{"compound": "silicon at the [1-10] tilt Σ11 (113) symmetric coincidence-site-lattice grain boundary in FCC Cu", "system": "most stable interstitial site, one solute atom per 0.85 nm²", "method": "DFT (r2SCAN)", "remark": "this method missed its lab check", "segregation energy from a substitutional site in bulk Cu (negative if bound) [eV]": 1.33}